DFT results

An ordered monolayer of the phosphonic acid C18H39O3P (R-PO(OH)2 → RPO3* + H2, R = octadecyl) on bare Cu(111) (5.21 molecules per nm², 2 per cell) was studied in rev-vdW-DF2 (remark: this kind of calculation missed its lab check; includes a rearrangement of the surface), where its d_SAM (top uncoated-surface atom to top adsorbate atom, excl. H) equals 23.5 angstrom.